Ba3 Bi2 [P-3m1, No. 164] was studied in r2SCAN meta-GGA, where its density equals 5.86 g/cm³, its energy above competing phases equals 19 meV/atom and its cohesive energy equals 3.29 eV/atom.
NaBiF4 (sodium bismuth fluoride) [Pmn21, No. 31] was studied in HSE06 hybrid DFT, where its calculated least direct gap equals 6.22 eV, its density equals 6.09 g/cm³ and its energy above competing phases equals 24 meV/atom.
Within r2SCAN+rVV10, Cl9 Cs3 Zr2 [R-3c, No. 167] is found to have a calculated band gap of 0.8 eV.
Eu1 Ir4 Si2 [Cmmm, No. 65] was studied in r2SCAN meta-GGA, where its density equals 14.36 g/cm³, its energy above competing phases equals 130 meV/atom, its cohesive energy equals 6.37 eV/atom and its states at Fermi level equals 0.67 per eV per atom.